{"formula": "S at a Σ = 7 (0001) twist boundary in hcp Ru", "case": "substituting on the most compressed Ru site, one solute atom per 1.33 nm²", "xc": "DFT-r2SCAN", "remark": "this method missed its lab check", "segregation energy from a substitutional site in bulk Ru (negative if bound) [eV]": -0.37}